Task: estimate the r2SCAN+rVV10 result for Cu at the coincidence interface between Ir(111) and bilayer graphene (most favourable site, one solute atom every 0.83 nm², surface cells coinciding 13:16, rotation angle 13.9°, graphene strained -0.5%/-0.5%) (remark: an idealized interface, with no sites tried inside the graphene).
Answer: shortest Cu-Ir distance from the solute 2.72 Å, shortest Cu-C distance from the solute 3.52 Å, Bader charge of the Cu solute 0.32 e, Hirshfeld magnetic moment of the Cu solute 0.00 μB and Voronoi volume of the Cu solute 17.7 Å³